[HSE06] Hg5Te8Tl2 (I-4m2): calculated electronic band gap = 0.3 eV
[PBEsol] Al18Co8FeMn9 (C2/m): calculated electronic band gap = 0.0 eV
[HSE06] Cs2I6O18Pd (R-3): calculated electronic band gap = 3.2 eV
[DD-r²SCANH] BaTe4Tm2 (Pnma) (remark: 4f levels left out): calculated electronic band gap = 1.7 eV
[evGW0] AlGeTe (R-3m): calculated electronic band gap = 1.5 eV
[HSE06] Ca3O7Zr2 (I4/mmm): calculated electronic band gap = 4.6 eV
[r²SCANh] CoN16Pt7 (R-3): calculated electronic band gap = 0.0 eV
[HSE06+D3] ZnSnC8O8N12H20Cl4 (P1), no spin: calculated electronic band gap = 4.7 eV
[r2SCAN] CuMnZr8 (P-3m1): calculated electronic band gap = 0.0 eV
[HSE06] Zn2TeCl3 (P21/c): calculated electronic band gap = 3.5 eV
[DD-r²SCANH with spin-orbit coupling] LaMgGa3O7 (Cmm2): calculated electronic band gap = 6.1 eV
[HSE06] GeHg2P4Si (I-4): calculated electronic band gap = 1.5 eV
[HSE06] BSbSi2 (I-42d): calculated electronic band gap = 0.2 eV
[DD-r²SCANH with spin-orbit coupling] CuPt-ordered Ga0.5Al0.5As: calculated electronic band gap = 1.7 eV
[r2SCAN] rutile O2W (P42/mnm): calculated electronic band gap = 0.0 eV
[evGW0] LaO9P3 (C2221): calculated electronic band gap = 9.4 eV
[HSE06+D3] MgPSe2S (C2/m): calculated electronic band gap = 3.1 eV
[r2SCAN] Ti4CN3 (R-3m): calculated electronic band gap = 0.0 eV
[PBEsol] PtGe2 (Pnnm): calculated electronic band gap = 0.0 eV [measured: band gap 0 eV (metallic, no gap)]
[B3LYP] InO24Pb7Zr8 (P1): calculated electronic band gap = 1.7 eV
[HSE06] BeCa2N2 (C2/m): calculated electronic band gap = 2.3 eV
[GW (G0W0 from HSE06)] ZrSe2 (P-3m1), start: HSE06: calculated electronic band gap = 0.9 eV [measured: band gap 1.1 eV (1T)]
[HSE06] CaY2Te4 (P2/m): calculated electronic band gap = 1.3 eV
[HSE06 with spin-orbit coupling] ScB3O6 (Ibam): calculated electronic band gap = 5.9 eV